Calculated properties

formula & symmetry & system & functional & remark & result \\
\hline
MoIr3 & P63/mmc & Zn substituting for Ir, 1 in 18 & r²SCAN+SOC & - & density of states within about 0.4 eV of the Fermi energy 0.633 states/eV per atom \\
ZrRh$_{8}$Sb$_{2}$ & Immm & neutral antimony vacancy ($\mathrm{V_{Sb}}$), 33-atom supercell & r²SCAN & - & density of states within about 0.4 eV of the Fermi energy 0.872 states/eV per atom \\
Ag$_{5}$Al & Pmmn & zinc dopant on an aluminum site ($\mathrm{Zn_{Al}}$), 1 in every 4 substituted & r²SCAN & - & density of states within about 0.4 eV of the Fermi energy 0.278 states/eV per atom \\
BaLaPd$_{2}$As$_{2}$ & P$\bar{3}$m1 & neutral oxygen in an interstitial position ($\mathrm{O_{i}}$), 24-atom supercell & GGA-PBEsol & - & density of states within about 0.4 eV of the Fermi energy 0.333 states/eV per atom \\
MnGaGe & P4/nmm & Bi substituting for Ge, 1 in 8 & r²SCAN & - & density of states within about 0.4 eV of the Fermi energy 0.445 states/eV per atom; spin polarization around the Fermi energy -26.65 %; net μ$_{spin}$ per cell 25.94 μB; highest spin moment of any atom 3.383 μB \\
Ta6WC7 & C2/m & neutral W vacancy, 56-atom cell & r²SCAN & - & density of states within about 0.4 eV of the Fermi energy 0.291 states/eV per atom \\
Au$_{2}$CuZn$_{4}$ & R$\bar{3}$m & neutral copper vacancy ($\mathrm{V_{Cu}}$), 28-atom supercell & r²SCAN & doubtful & density of states within about 0.4 eV of the Fermi energy 0.247 states/eV per atom \\
Sc$_{2}$Fe$_{3}$Ir & R$\bar{3}$m & - & optB88-vdW & - & density of states within about 0.4 eV of the Fermi energy 0.902 states/eV per atom; spin polarization around the Fermi energy -13.81 %; highest spin moment of any atom 1.768 μB \\
TaNb2Mo5 & I4/mmm & - & vdW-DF2 & - & density of states within about 0.4 eV of the Fermi energy 0.599 states/eV per atom \\
ScNiZnAl & Imm2 & - & r²SCAN+rVV10 & - & density of states within about 0.4 eV of the Fermi energy 0.428 states/eV per atom \\
Mg5Si3 & I4/mcm & - & DFT-LDA & - & density of states within about 0.4 eV of the Fermi energy 0.329 states/eV per atom \\
TiRh$_{7}$ & Fm$\bar{3}$m & - & HSE & - & density of states within about 0.4 eV of the Fermi energy 0.726 states/eV per atom \\
Ba$_{2}$ScZrO$_{6}$ & Fm$\bar{3}$m & molybdenum dopant on a zirconium site ($\mathrm{Mo_{Zr}}$), 1 in every 4 substituted & r²SCAN & doubtful & density of states within about 0.4 eV of the Fermi energy 0.510 states/eV per atom; net μ$_{spin}$ per cell 1.91 μB \\
L12 TiIr3 & Pm-3m & Au substituting for Ir, 1 in 24 & r²SCAN & - & density of states within about 0.4 eV of the Fermi energy 0.658 states/eV per atom \\
Zr$_{4}$AuGa & P4/mcc & neutral zirconium antisite on the gold site ($\mathrm{Zr_{Au}}$), 24-atom supercell & vdW-DF-C09 & - & density of states within about 0.4 eV of the Fermi energy 1.179 states/eV per atom \\
MnSnSe4 & C2/m & - & r²SCAN+rVV10 & - & density of states within about 0.4 eV of the Fermi energy 0.231 states/eV per atom; spin polarization around the Fermi energy 34.16 %; highest spin moment of any atom 3.447 μB \\
ordered Sn$_{0.4}$Si$_{0.1}$Ge$_{0.5}$ & Cm & neutral germanium vacancy ($\mathrm{V_{Ge}}$) (site 4 of 5), 30-atom supercell & DFT-LDA & - & density of states within about 0.4 eV of the Fermi energy 0.198 states/eV per atom \\
Nb$_{8}$RuIr$_{3}$Co$_{12}$ & R$\bar{3}$m & - & GGA-PBEsol & - & density of states within about 0.4 eV of the Fermi energy 1.464 states/eV per atom \\
Zr$_{2}$N & P$\bar{3}$m1 & neutral carbon in an interstitial position ($\mathrm{C_{i}}$), 27-atom supercell & GGA-PBEsol & - & density of states within about 0.4 eV of the Fermi energy 0.645 states/eV per atom \\
AgPdZnSi$_{2}$ & C2 & - & r²SCAN+D3(BJ)-ATM & - & density of states within about 0.4 eV of the Fermi energy 0.259 states/eV per atom \\
TaNb$_{2}$ & Cmmm & neutral hydrogen in an interstitial position ($\mathrm{H_{i}}$), 24-atom supercell & r²SCAN & - & density of states within about 0.4 eV of the Fermi energy 1.224 states/eV per atom \\
Pt$_{3}$In & C2/m & - & r²SCAN & - & density of states within about 0.4 eV of the Fermi energy 0.588 states/eV per atom \\
Zr$_{5}$Pb$_{3}$O & P6$_{3}$/mcm & neutral lead antisite on the zirconium site ($\mathrm{Pb_{Zr}}$) (17-fold site), 36-atom supercell & HSE & - & density of states within about 0.4 eV of the Fermi energy 0.393 states/eV per atom \\
Ti$_{2}$Ni & Fd$\bar{3}$m & hafnium dopant on a titanium site ($\mathrm{Hf_{Ti}}$) (6-fold site), 1 in every 16 substituted & TASK & - & density of states within about 0.4 eV of the Fermi energy 1.026 states/eV per atom \\
AlB2-type YB$_{2}$ & - & palladium dopant on an yttrium site ($\mathrm{Pd_{Y}}$), 1 in every 18 substituted & AM05 & - & density of states within about 0.4 eV of the Fermi energy 0.330 states/eV per atom \\
Zr$_{3}$PdZn$_{2}$ & P4/mmm & neutral palladium vacancy ($\mathrm{V_{Pd}}$), 24-atom supercell & OFR2 & - & density of states within about 0.4 eV of the Fermi energy 0.824 states/eV per atom \\
Ta$_{2}$Co & I4/mcm & indium dopant on a tantalum site ($\mathrm{In_{Ta}}$), 1 in every 16 substituted & r²SCAN & - & density of states within about 0.4 eV of the Fermi energy 0.889 states/eV per atom \\
HfPt$_{6}$Ga & P4/mmm & - & LDA (VWN) & - & density of states within about 0.4 eV of the Fermi energy 0.490 states/eV per atom \\
Co$_{2}$AlSi$_{2}$ & P$\bar{3}$m1 & arsenic dopant on an aluminum site ($\mathrm{As_{Al}}$), 1 in every 6 substituted & HSEsol & - & density of states within about 0.4 eV of the Fermi energy 0.176 states/eV per atom \\
WAl5 & P-1 & - & v2-sregTM & - & density of states within about 0.4 eV of the Fermi energy 0.262 states/eV per atom \\
ZrPd$_{2}$Au & I4/mmm & silver dopant on a palladium site ($\mathrm{Ag_{Pd}}$), 1 in every 16 substituted & GGA-PBEsol & - & density of states within about 0.4 eV of the Fermi energy 0.352 states/eV per atom \\
RhAg$_{2}$Zn$_{3}$ & P4/mmm & - & AM05 & - & density of states within about 0.4 eV of the Fermi energy 0.261 states/eV per atom \\